Simulation summary

Task: estimate the r²SCAN result for the (11-20) facet of MgTi4InN2 in P-6m2, no. 187 (6.1 Å thick layer).
Answer: density of states within about 0.2 eV of the Fermi level 0.691 states/eV per atom

Q: What does HSE06 give for SrLaAuGe in F-43m, no. 216?
A: The density of states within about 0.2 eV of the Fermi level is 0.115 states/eV per atom.

Task: estimate the PBEsol result for titanium monoselenide in Pnma, no. 62.
Answer: density of states within about 0.2 eV of the Fermi level 0.544 states/eV per atom

Q: What does PBEsol give for a free-standing 2D crystal of Ta2CrS5Se in Cm, no. 8 (2-layer-thick film)?
A: The density of states within about 0.2 eV of the Fermi level is 0.414 states/eV per atom, the spin polarisation near the Fermi level is -97.23 % and the largest spin moment on one atom is 2.204 μB.

Task: estimate the BLYP result for the (100) facet of Zr2WGe2 in P4/mbm, no. 127 (13.6 Å thick layer).
Answer: density of states within about 0.2 eV of the Fermi level 0.689 states/eV per atom

Q: What does HISS give for Ba2AuCu in Amm2?
A: The density of states within about 0.2 eV of the Fermi level is 0.613 states/eV per atom and the mean Fermi velocity is 4.923 10⁵ m/s.

Q: What does r²SCAN give for the (100) facet of Zr3Nb2N5 in C2/m, no. 12 (9.2 Å thick layer)?
A: The density of states within about 0.2 eV of the Fermi level is 0.447 states/eV per atom.

Task: estimate the optPBE-vdW result for the (10-10) facet of BaCa6 in R-3, no. 148 (9.5 Å thick layer).
Answer: density of states within about 0.2 eV of the Fermi level 1.640 states/eV per atom

Task: estimate the HSE06 result for Zr4SnC2Sb in P-6m2, no. 187.
Answer: density of states within about 0.2 eV of the Fermi level 0.412 states/eV per atom

Task: estimate the r2SCAN+SOC result for the (11-20) surface of TiNbMo2N4 in P-6m2 (5.7 Å film).
Answer: density of states within about 0.2 eV of the Fermi level 0.596 states/eV per atom

Q: What does HSE06 give for the (100) facet of CaRh2Al2 in P4/mbm, no. 127 (11.1 Å thick layer)?
A: The density of states within about 0.2 eV of the Fermi level is 0.278 states/eV per atom.

Task: estimate the PBEsol result for the (010) facet of TiNiCu2 in P21/m, no. 11 (5.6 Å thick layer).
Answer: density of states within about 0.2 eV of the Fermi level 0.861 states/eV per atom